DFT results

Crystal  Space group  Method  Remark  E_form [eV per atom]  experiment
Al3Co5Fe4  Imm2, No. 44  r2SCAN  -  -0.35  -
Al2GaBP4  P3m1, No. 156  SevenNet-l3i5 (machine-learned potential)  -  -0.33  -
CoIrMnGe  F-43m, No. 216  PBEsol  -  -0.21  -
Ta4GaGeC2  P-6m2  SevenNet-l3i5 (machine-learned potential)  -  -0.55  -
Ag4Pt  I4/m, No. 87  RPA@r2SCAN  -  0.00  -
Cr2W3  P4/mmm, No. 123  PBEsol  -  0.05  -
Pt3Si  C2/m, No. 12  vdW-DF2  doubtful: it includes the strain energy of another functional's geometry  -0.22  Pt3Si (phase not stated): formation enthalpy -211 kJ/mol (298 K)
Sn3PbTeSe3  Amm2, No. 38  PET-OMAD-S (machine-learned potential)  -  -0.41  -